[PBE] Ag3Cu3Al2 (Pmm2): calculated band gap Eg = 0.00 eV
[HSE06@PBE] CaO, at 4 GPa: calculated band gap Eg = 5.61 eV [experiment: CaO (NaCl type, Fm-3m) at ambient pressure: band gap = 7.0 eV (approximate value)]
[optB88-vdW] Sc2Al3BN6 (P3m1, trigonal): calculated band gap Eg = 2.27 eV
[TPSS] Fe2PtNi9 (P4/mmm): calculated band gap Eg = 0.00 eV